First-principles data

With r²SCAN+rVV10, we obtain for a free-standing ZrO2 slab (parent phase: monoclinic P21/c, orientation: (011), cation layers: 16) (uncovered surfaces) (remark: not checked against measurements) an interlayer spacing between cation layers 1 and 2 (numbered from the surface, averaged over both faces) of 1.288 Å, an interlayer spacing between cation layers 2 and 3 (numbered from the surface, averaged over both faces) of 2.270 Å, an interlayer spacing between cation layers 3 and 4 (numbered from the surface, averaged over both faces) of 1.510 Å, an interlayer spacing between cation layers 4 and 5 (numbered from the surface, averaged over both faces) of 2.165 Å, an interlayer spacing between cation layers 5 and 6 (numbered from the surface, averaged over both faces) of 1.543 Å and an interlayer spacing between cation layers 6 and 7 (numbered from the surface, averaged over both faces) of 2.150 Å.
With r²SCAN+rVV10, we obtain for a free-standing (001) slab of polar orthorhombic (Pca21) HfO2 with 8 cation layers (polar c axis, in-plane lattice parameters relaxed, as-cut surface areas, clean surfaces, faces labeled by the as-cut polarization) (remark: not checked against measurements; the film left that phase as it relaxed, and what it became depends on the search) a distance between cation planes 1 and 2, counting from the positively polarised side of 2.614 Å, a distance between cation planes 2 and 3, counting from the positively polarised side of 2.676 Å, a distance between cation planes 3 and 4, counting from the positively polarised side of 2.619 Å, a distance between cation planes 4 and 5, counting from the positively polarised side of 2.660 Å, a distance between cation planes 5 and 6, counting from the positively polarised side of 2.619 Å and a distance between cation planes 6 and 7, counting from the positively polarised side of 2.676 Å.
With r²SCAN+rVV10, we obtain for a free-standing (110) film of 3 cation layers cut from non-polar orthorhombic (Pbcn) Hf0.5Zr0.5O2 (indexed on a 5.0 × 5.7 × 5.2 Å cell, Hf and Zr in alternate planes, bare) (remark: not checked against measurements) an interlayer spacing between cation layers 1 and 2 (numbered from the surface, averaged over both faces) of 3.708 Å.
With r²SCAN+rVV10, we obtain for a freestanding (101)-oriented rutile TiO2 (P42/mnm) film 6 cation layers thick (2×1 slab, 2 NH replacing as many O per surface per 50 Å² cell) (remark: not checked against measurements) an interlayer spacing between cation layers 1 and 2 (numbered from the surface, averaged over both faces) of 2.376 Å, an interlayer spacing between cation layers 2 and 3 (numbered from the surface, averaged over both faces) of 2.484 Å and an interlayer spacing between cation layers 3 and 4 (numbered from the surface, averaged over both faces) of 2.472 Å.